r2SCAN+rVV10 predicts that the reaction O-Fe(C5H5)* + HCOOH → O-Fe(O2CH)* + CpH (co-reactant's ligand exchange; following O-H* + FeCp2 → O-Fe(C5H5)* + CpH; the grafted Fe is bonded to one O and one OH of the surface) on silanol-terminated SiO2(101) in the α-cristobalite structure, αOH = 4.9 OH/nm² (single silanols only) (surface supercell of 1.63 nm²) has a R(H-C) in the transition-state geometry, new bond of 1.36 angstrom, a R(Fe-O) in the transition-state geometry, new bond of 2.05 angstrom, a transition-state interatomic distance of the O–H bond broken in the reaction of 1.29 angstrom, a length of the shortest of 5 scissile Fe–C bonds in the TS geometry of 2.12 angstrom, a TS bond length r(Fe–C), longest of 5 bonds broken in the reaction of 2.76 angstrom and a lower bound on the imaginary mode frequency at the first-order saddle point of 1067 1/cm.
harmonic transition-state theory on r2SCAN+rVV10//rev-vdW-DF2 gives the dissociation of adsorbed (CH3)3CNH2 into adsorbed (CH3)3CNH and H on Br-precovered Mo(110) (5.3 Br atoms per nm²) (A = 1.12 nm²) (remark: the same calculation in rev-vdW-DF2 missed its lab check on clean surfaces' barriers; the layer rearranges into a higher form than its reference, and a lower one may exist; may be too fast, as any rise to the separated fragments isn't counted) a log10 of the forward rate constant in s⁻¹ at 200 °C of 3.5, a log10 of the forward rate constant in s⁻¹ at 300 °C of 5.2 and a log10 of the forward rate constant in s⁻¹ at 400 °C of 6.5.
RPBE//rev-vdW-DF2 gives PH3* → PH2* + H* on Al/Ru-terminated RuAl(110) (remark: the saddle is mainly another motion than the bond's breaking) an Ea from the adsorbed reactant of 0.11 eV and a transition-state level on the energy profile, with the gas-phase reactant as zero of -1.12 eV.
r2SCAN predicts that an O atom (bonded to 2 In and 2 Zn; 3.53 Å from the defect) at interstitial H (charge -1; as H on metal; nearest metals In at 1.7 Å, Ga at 2.4 Å, Ga at 2.9 Å, In at 2.9 Å and In at 3.2 Å) in amorphous In-Ga-Zn oxide (In:Ga:Zn = 3:1:1) (remark: such values missed their lab check; a learned potential made the glass; usually not the lowest form at this charge) has a NQCC C_Q for ¹⁷O of 3.40 MHz and an EFG tensor asymmetry of 0.27.
HSE06+D3(BJ) predicts that the sulfur vacancy with an added hydrogen atom near the interface of amorphous HfO2 deposited on monolayer WS2 (located in the single layer of WS2, 1.5 Å off interface #1) (remark: one site in one model; the passivant doesn't stay bonded at the defect; its depth differs with its charge) has a net spin moment of the cell at charge +1 of 0.00 μ_B, a distance from the H atom to its nearest bonded neighbor, O, in the +1 charge state of 0.965 angstrom and an IAO charge of the H atom, charge state +1 of 0.35 e.
HSE06 on r2SCAN geometries predicts that a Ga atom (bonded to 4 O at 1.78 to 1.88 Å) in gallium zinc oxide (amorphous, 2 Ga per 1 Zn) (pristine, quenched model 4) (remark: such values missed their lab check; a learned potential made the glass) has a ⁷¹Ga quadrupolar coupling constant C_Q of 30.1 MHz.
r2SCAN on HSE06 geometries predicts that the aluminum–tungsten complex (AlHf–WHf) in baddeleyite-type HfO2 (charge -1, spin 1, about C1 symmetry, nucleus: Hf with 7 O at 2.04 to 2.25 Å, 3.45 Å from the atom with the most spin) has a N↑ − N↓ in the atom's Voronoi cell of 0.007 electrons.
optB88-vdW//rev-vdW-DF2 gives the decomposition of CH3OH* to CH2OH* + H* over Ru(10-15) in the presence of coadsorbed cyclopentadienyl (Cp) at 1.8 nm⁻² (A = 1.69 nm²) (remark: the same calculation in rev-vdW-DF2 missed its lab check on clean surfaces' barriers; the barrier may be too high, as the path starts above the reactants' lowest state) an Ea from the adsorbed reactant of 0.80 eV and a reverse activation energy relative to the separately adsorbed products of 0.94 eV.